Computed values

1. Cs3Rb(SeO3)2 in P-3m1, No. 164: r²SCAN+rVV10 volume 23.2 Å³ per atom
2. interface of InxGa1−xP (x = 0.4375) with In0.375Ga0.625As0.375P0.625 on In0.4375Ga0.5625P(001): HSE06 + SOC electron barrier from the first layer into the second -0.167 eV, hole barrier from the first layer into the second -0.254 eV, calculated first layer's gap 1.99 eV, calculated second layer's gap 1.57 eV
3. P-3m1 HfS2(0001) on C2/c SrSiO3(10-1): r²SCAN+rVV10 with HSE06 band edges valence offset (film less substrate) 2.41 eV, conduction offset (film less substrate) -2.20 eV
4. Td-WTe2(001)/ferroelectric orthorhombic HfO2(110) interface: r²SCAN+rVV10 shortest distance across 3.00 Å, interface dipole -0.199 eV
5. rhombohedral Th3N4(0001) on hexagonal ZnS(0001)A [4H polytype]: r²SCAN+rVV10 with HSE06 band edges valence offset (film less substrate) 0.404 eV, conduction offset (film less substrate) -0.803 eV
6. zinc-blende AlSb(111)A/paraelectric BaAl2O4(0001) interface, fit 2: r²SCAN+rVV10 work of separation 1.51 J/m², shortest distance across 1.80 Å, interface dipole 3.21 eV
7. hexagonal BN(0001)/tetragonal BaCu2O2(101) interface: r²SCAN+rVV10 work of separation 0.331 J/m², shortest distance across 3.12 Å, interface dipole 0.0942 eV
8. Cm AlGa3N4(010) [wurtzite (11-20)] on I-4 ZnGa2S4(100): r²SCAN+rVV10 work of separation 0.466 J/m², shortest distance across 2.40 Å, interface dipole 0.707 eV
9. Pt(001)–CaO(001) interface: r²SCAN+rVV10 with HSE06 band edges electron barrier 3.33 eV
10. orthorhombic Ag2SiO3(001) on monoclinic SrGa4O7(001): r²SCAN+rVV10 with HSE06 band edges valence offset (film less substrate) 1.13 eV, conduction offset (film less substrate) -1.23 eV
11. scheelite CaWO4(112) on cubic Si(111), fit 2: r²SCAN+rVV10 with HSE06 band edges valence offset (film less substrate) -4.93 eV, conduction offset (film less substrate) -0.464 eV
12. delafossite CuCrO2(1-102) on PbFCl-type BaHBr(001): r²SCAN+rVV10 with HSE06 band edges valence offset (film less substrate) 0.258 eV, conduction offset (film less substrate) -0.562 eV
13. Mo(110)–Al-terminated LiAlO2(101) interface: r²SCAN+rVV10 spacing 1.87 Å
14. I41/a CaWO4(001) on I41/amd TiO2(112): r²SCAN+rVV10 work of separation 1.49 J/m², shortest distance across 2.17 Å, interface dipole -0.795 eV
15. R-3c Al6Ge5(10-11) on P63mc ZnO(11-20): r²SCAN+rVV10 with HSE06 band edges valence offset (film less substrate) 2.21 eV, conduction offset (film less substrate) 0.498 eV
16. tetragonal Ga2Te5(101)/cubic Si(100) interface, fit 4: r²SCAN+rVV10 work of separation 1.13 J/m², shortest distance across 2.39 Å, interface dipole -0.169 eV